First-principles data

* rhombohedral AlF3(10-14)/tetragonal Ga2AsP(100) [zincblende (110)] interface: r2SCAN+rVV10 W_sep 0.646 J/m^2, closest atomic contact across the interface 2.05 angstrom, interface dipole potential step ΔV 1.52 eV
* Fm-3m NaH(100) on P63mc AlN(10-10): r2SCAN+rVV10 W_sep 1.22 J/m^2, closest atomic contact across the interface 1.72 angstrom, interface dipole potential step ΔV -2.97 eV
* β-Ta2N(11-2-1)/tetragonal TiAlN2(001) [rock salt (100)] interface: r2SCAN+rVV10 W_sep 4.02 J/m^2, closest atomic contact across the interface 2.05 angstrom, contact potential 2.64 eV
* Cmcm CsCuO(100) on P4/nmm BaHCl(001): r2SCAN+rVV10 W_sep 0.355 J/m^2, closest atomic contact across the interface 2.86 angstrom, interface dipole potential step ΔV -1.67 eV
* fcc Cu(110)/cubic SrS(100) interface, fit 2: r2SCAN+rVV10 (remark: this method failed a lab check: work of separation) W_sep 0.975 J/m^2
* LiSbO2 bilayer: r2SCAN+rVV10 work of separation W_sep 0.274 J/m^2, shear stiffness 7.18 GPa/nm, van der Waals gap (nucleus to nucleus) 3.47 angstrom
* monoclinic Al2Ge2O7(110)/cubic InP(110) interface: r2SCAN+rVV10 W_sep 1.11 J/m^2, closest atomic contact across the interface 1.60 angstrom, interface dipole potential step ΔV 0.467 eV
* hexagonal Mg(10-11)/tetragonal ScPO4(100) interface: r2SCAN+rVV10 (remark: this method failed a lab check: work of separation) W_sep 0.768 J/m^2